Calculated properties

According to r2SCAN on r2SCAN+rVV10 geometries, a surface Zr atom (bonded to 6 O, and to Cl of the adsorbate; 1.3 Å below the adsorbate-free surface's top heavy atom; one of 4 alike) beside reacted WCl6 (split into Cl5W (on O and Zr) and Cl (on Zr)) on ZrO2(-111) (monoclinic, clean surface) (coverage 0.75 per nm²) (remark: other products may be lower) has a Bader charge on Zr in the ground state of 2.62 e, a net Bader charge of the core-ionized zirconium atom, core-hole charge included of 2.65 e and a range of initial-state Zr 3d5/2 core-level shifts among like atoms (max − min) of 0.46 eV.